Within r²SCAN, a (111)-oriented film of molybdenum (Mo) (with a thickness of about 10 Å) is found to have a density of states within about 0.2 eV of the Fermi level of 0.697 states/eV per atom.
The (100) surface of MgAg3 in I4/mmm (8.1 Å film) was studied in r²SCAN, where its density of states within about 0.2 eV of the Fermi level equals 0.298 states/eV per atom.
Within PW91, a (010)-oriented surface of FeNiB in No. 46 (10.0-Å-thick slab) is found to have a density of states within about 0.2 eV of the Fermi level of 0.831 states/eV per atom, a spin polarisation near the Fermi level of -42.62 % and a largest spin moment on one atom of 2.511 μB.
Within r²SCAN, a (010)-oriented surface of TaNb2N3 in No. 38 (8.9-Å-thick slab) is found to have a density of states within about 0.2 eV of the Fermi level of 0.493 states/eV per atom.
A (110)-oriented surface of MnFe2Co in No. 99 (7.9-Å-thick slab) was studied in RPBE, where its density of states within about 0.2 eV of the Fermi level equals 1.159 states/eV per atom, its spin polarisation near the Fermi level equals 12.76 % and its largest spin moment on one atom equals 3.015 μB.
Within r²SCAN, a (0001)-oriented film of RuIr (thickness ≈ 9 Å, indexed as {0001} in the underlying hexagonal cell) is found to have a density of states within about 0.2 eV of the Fermi level of 0.849 states/eV per atom.
The (100) surface of ThRh2Si2 in I4/mmm (8.1 Å film) was studied in r²SCAN (remark: doubtful), where its density of states within about 0.2 eV of the Fermi level equals 0.398 states/eV per atom.
Ni3Al4 in No. 12 was studied in LDA, where its density of states within about 0.2 eV of the Fermi level equals 0.490 states/eV per atom.
A (010)-oriented surface of In2AuSb3 in No. 44 (14.0-Å-thick slab) was studied in PBEsol, where its density of states within about 0.2 eV of the Fermi level equals 0.395 states/eV per atom.
Within PBE, a (110)-oriented film of LiRuGa2 (about 11 Å thick, with silicon in place of the outermost gallium) is found to have a density of states within about 0.2 eV of the Fermi level of 0.434 states/eV per atom.
L12 MnNi3 was studied in PBE, where its density of states within about 0.2 eV of the Fermi level equals 1.012 states/eV per atom, its mean Fermi velocity equals 2.639 10⁵ m/s, its spin polarisation near the Fermi level equals 6.93 % and its largest spin moment on one atom equals 3.148 μB. In experiments on MnNi3 (Pm-3m), the ordered moment is 3.18 μB (for Mn, ordered alloy, average Mn moment).
Within revPBE, VSnH in No. 187 is found to have a density of states within about 0.2 eV of the Fermi level of 0.778 states/eV per atom and a mean Fermi velocity of 2.628 10⁵ m/s.
A (100)-oriented surface of In2AlNSb2 in No. 119 (4.1-Å-thick slab) was studied in PBEsol, where its density of states within about 0.2 eV of the Fermi level equals 0.161 states/eV per atom.
Within WC, a (0001)-oriented surface of hcp titanium (6.9-Å-thick slab) is found to have a density of states within about 0.2 eV of the Fermi level of 2.055 states/eV per atom.
The (001) surface of Ni3Sn2Bi2 in C2/m (15.7 Å film) was studied in vdW-DF, where its density of states within about 0.2 eV of the Fermi level equals 0.517 states/eV per atom.
A (11-20)-oriented film of tungsten mononitride (WN) (with a thickness of about 7 Å) was studied in revPBE, where its density of states within about 0.2 eV of the Fermi level equals 0.625 states/eV per atom.
A (001)-oriented surface of ε-FeSi-type nickel monosilicide (11.3-Å-thick slab) was studied in WC, where its density of states within about 0.2 eV of the Fermi level equals 0.366 states/eV per atom.
Within revPBE, a (001) film of AuSn4 (about 10 Å thick, with Pb for the outermost Sn) is found to have a density of states within about 0.2 eV of the Fermi level of 0.501 states/eV per atom.
The (11-20) surface of FeCo6 in R-3m (3.7 Å film) was studied in PBEsol, where its density of states within about 0.2 eV of the Fermi level equals 1.304 states/eV per atom, its spin polarisation near the Fermi level equals -76.49 % and its largest spin moment on one atom equals 2.858 μB.
Within PBE, a (001)-oriented surface of iron monoboride (FeB) in No. 63 (4.4-Å-thick slab) is found to have a density of states within about 0.2 eV of the Fermi level of 0.841 states/eV per atom, a spin polarisation near the Fermi level of -51.04 % and a largest spin moment on one atom of 1.620 μB.
The (11-20) surface of InGaP2 in R-3m (5.7 Å film) was studied in PBE, where its density of states within about 0.2 eV of the Fermi level equals 0.799 states/eV per atom.
Within r²SCAN, a (010)-oriented surface of Ta2NbCN2 in No. 38 (13.7-Å-thick slab) is found to have a density of states within about 0.2 eV of the Fermi level of 0.338 states/eV per atom.
The (010) surface of CoNiSi2 in Pmc21 (5.8 Å film) was studied in r²SCAN, where its density of states within about 0.2 eV of the Fermi level equals 0.721 states/eV per atom.
A 2D sheet of tantalum ditelluride (TaTe2) in No. 194 (5-layer-thick film) was studied in PBE+D3(BJ), where its density of states within about 0.2 eV of the Fermi level equals 0.795 states/eV per atom.